Computed values

DFT (r2SCAN) run on α-quartz SiO2 (P3221), N on O's site next to interstitial F, charge 0 (remark: such values missed their lab check) finished: oxygen 1s initial-state chemical shift in binding energy, referenced to the perfect lattice, for the atom with the 2nd highest value among 3 distinct kinds lying 3.2 Å from the centre of the defect = 0.01 eV, initial-state O 1s BE shift vs. pristine bulk (one atom at 3.2 Å from the defect center, highest-valued of 3 distinct environments there) = 0.18 eV, defect-induced change in the 1s binding energy of one oxygen atom 4.9 Å from the center of the defect (initial-state model, relative to the perfect crystal) = -0.11 eV
DFT (r2SCAN) run on ordered Hf₀.₅Zr₀.₅O₂ (Pc), (V(Zr)–V(O)) defect complex, ferroelectric orthorhombic phase with alternating (001) planes of Hf and Zr, q = -2, at the O site neighboring 2 Zr at 2.04–2.16 Å and 1 Hf at 2.13 Å (remark: such values missed their lab check) finished: defect-induced change in the 1s binding energy of one oxygen atom 3.8 Å from the center of the defect (initial-state model, relative to the perfect crystal) = -0.19 eV
DFT (r2SCAN) run on monoclinic HfO2 (P21/c), interstitial N next to interstitial N, charge +2, on the O site with 3 Hf at 2.04 to 2.14 Å (remark: such values missed their lab check) finished: initial-state O 1s ΔBE referenced to the defect-free host (1 atom, distance to defect center 1.7 Å, algebraic minimum over 2 nonequivalent sites at that distance) = 3.41 eV, O 1s BE shift vs. defect-free bulk in the initial-state approximation (single atom 1.7 Å from the defect centre, higher-valued of 2 environments at this distance) = 3.87 eV, defect-induced change in the 1s binding energy of one oxygen atom 2.4 Å from the center of the defect (initial-state model, relative to the perfect crystal) = 0.05 eV, initial-state O 1s core-level shift (CLS) in binding energy vs. pristine bulk, mean over 2 atoms 2.7 Å from the defect centre = 0.30 eV, defect-induced change in the 1s binding energy of one oxygen atom 2.8 Å from the center of the defect (initial-state model, relative to the perfect crystal) = 0.53 eV, O 1s EB(defective) − EB(pristine), initial state only, single atom, 3rd highest value of 3 kinds of site at 2.9 Å from the defect centre = 0.40 eV